DFT results

[r2SCAN+rVV10] Cs2SnTe3 (Cmce): formation energy = -0.88 eV/atom
[r²SCAN] ordered Na0.5Li2.5MgV4B9F (P3m1): energy above competing phases = 29 meV/atom, states at Fermi level = 0.31 per eV per atom
[r²SCAN] Li7GaNb8O16 (P-3m1): density = 5.79 g/cm³, energy above competing phases = 95 meV/atom, cohesive energy = 5.91 eV/atom
[r²SCAN] Sc2HfN3(10-12) surface (P-3m1) (remark: on (10−12), N next to Hf, H to N): energy of NH3's fragments side by side in r2SCAN = -0.29 eV
[r2SCAN+D4] Ti2NbCl3 (C2/m): density = 4.16 g/cm³, energy above competing phases = 152 meV/atom, states at Fermi level = 0.21 per eV per atom
[r²SCAN] fluoroperovskite cesium calcium fluoride: net magnetic moment = 0.00 μB/atom
[HSE] Zr2O3Te (P4/nmm): computed band gap = 1.47 eV
[HSEsol] Al2SeS (R3m): computed band gap = 2.13 eV